Simulation summary

According to r2SCAN+SOC, the (110) tetragonal Sn$_4$AgSe$_5$ surface (I4/m, tetragonal) (film 19.6 angstroms in thickness) has a density of states within about 0.2 eV of the Fermi energy of 0.308 states/eV per atom.
At the HSE06 level, the (100) surface of CaPdNiAl5 (Imm2) (9.8 Å film) (remark: doubtful: it includes the strain energy of another functional's geometry) shows an E$_{surf}$ of 1.41 J/m2.
At the HSE06 level, the (010) monoclinic CdAg$_2$SiSeTe$_3$ surface (Cm, monoclinic) (film 17.5 angstroms in thickness) shows a theoretical smallest valence-to-conduction band gap at the same k-point of 1.425 eV.
According to PET-OMat-S+D3(BJ) (machine-learned potential), a Sr dopant on a La site in rhombohedral GaLaO$_3$ (R-3c, rhombohedral) (site fraction 1/8) has an energy of substitution of 2.56 eV.
At the r2SCAN level, triclinic Ni$_5$CuPt$_4$Ir$_4$ (P-1, triclinic) shows a ΔE$_f$ of 0.01 eV atom⁻¹.
According to LDA, a Mo dopant on a Nb site (site 1 of 2) in triclinic Ni$_5$Nb$_3$Sb$_5$ (P1, triclinic) (site fraction 1/6) has a theoretical maximum gap around the Fermi energy of 0.408 eV and a theoretical electronic gap between occupied and empty levels of 0.000 eV.
According to PBEsol, cubic SnIn$_3$Ni$_2$ (Pn-3m, cubic) has a Debye temperature from elastic constants of 287.2 K.
At the LDA level, orthorhombic GaInSc$_3$N$_5$ (Imm2, orthorhombic) shows a direction-averaged hole mass m$_h$ (harmonic mean) of 0.477 m_0.
At the PBEsol level, a (10-10) film of CaMgAu2 (about 9 Å thick (on the ordered crystal's own axes), with Zn for the outermost Au) shows a nearest-neighbor distance averaged over all atoms of 2.783 Å, a vertical distance between the top and bottom atoms of 7.920 Å and a minimum distance d$_{min}$ from a substitution site to any atom in the rest of the slab of 2.728 Å.
At the r2SCAN level, a Ti dopant on a Nb site in rhombohedral NbCsCl$_6$ (R-3m, rhombohedral) (site fraction 1/4) shows a unit-cell parameter a of 6.896 Å, a unit cell dimension c of 18.76 Å, an average distance from the impurity site to the 6 nearest atoms of 2.335 Å and a volumetric strain based on volume per atom of -1.344 %.
At the HISS level, the (110) orthorhombic AlGaNP surface (Pmc2$_1$, orthorhombic) (film 15.2 angstroms in thickness) shows a VBM depth below vacuum of 5.95 eV.
At the HISS+SOC level, the (100) monoclinic AgLaSrSe$_3$ surface (P2$_1$/m, monoclinic) (film 7.6 angstroms in thickness) shows a VBM depth below vacuum of 5.58 eV.
At the r2SCAN+D3(BJ) level, a neutral vacant Al site (next to 4 P) in trigonal Al$_2$Ga$_2$P$_3$As (P3m1, trigonal) (32-atom cell, chemical potentials of the pure elements) (remark: doubtful: it includes the strain energy of another functional's geometry) shows a defect formation enthalpy ΔH$_f$ of 5.21 eV.
According to r2SCAN, the (010) surface of IrRh (Pmmn) (11.4 Å film) has a nearest-neighbor distance averaged over all atoms of 2.648 Å, a film thickness t from the outermost nuclear positions of 9.415 Å and a smallest interatomic separation of 2.619 Å.
At the PBEsol level, an O dopant on a N site in trigonal WCrCN (P3m1, trigonal) (site fraction 1/9) shows a density of states within about 0.4 eV of the Fermi energy of 0.525 states/eV per atom, a spin polarization around the Fermi energy of 12.20 %, a net μ$_{spin}$ per cell of 2.443 μB and a maximum local spin moment of 0.776 μB.
At the r2SCAN+D4 level, a neutral Au-on-Ag antisite in hexagonal Al$_2$Ag$_3$Au$_3$ (P-62m, hexagonal) (24-atom host supercell) shows a density of states within about 0.4 eV of the Fermi energy of 0.204 states/eV per atom.